First-principles data

DFT-HSE06 predicts that Cl on O's site next to interstitial O in monoclinic ZrO2 [P21/c] (charge -2, spin 1/2, on the O site with 3 Zr at a mean 2.09 Å, about C1 symmetry, nucleus: O with 4 Zr at 2.13 to 2.23 Å, 2.16 Å from the atom with the most spin) has an isotropic ¹⁷O hyperfine coupling a of 1.26 MHz, an axial ¹⁷O hyperfine coupling b (A∥ = a + 2b) of -3.00 MHz, a quadrupole coupling eQVzz/h of ¹⁷O of -0.93 MHz, a field-gradient asymmetry η of 0.69, a net spin on the atom (in its Voronoi cell) of 0.038 electrons and a net p spin on the atom (in its PAW sphere) of 0.002 electrons. PBEsol on HSE06 geometries predicts that titanium replacing hafnium (Ti_Hf) in polar orthorhombic HfO2 [Pca2_1, no. 29] (charge +1, spin 1/2, about C1 symmetry, nucleus: O with 3 Hf at 2.02 to 2.19 Å, 5.06 Å from the atom with the most spin) (remark: a lower, rearranged state exists; the electron may be partly the host's own) has an isotropic ¹⁷O hyperfine coupling a of -2.13 MHz, an axial ¹⁷O hyperfine coupling b (A∥ = a + 2b) of -4.84 MHz, a quadrupole coupling eQVzz/h of ¹⁷O of 1.58 MHz and a net spin on the atom (in its Voronoi cell) of 0.030 electrons.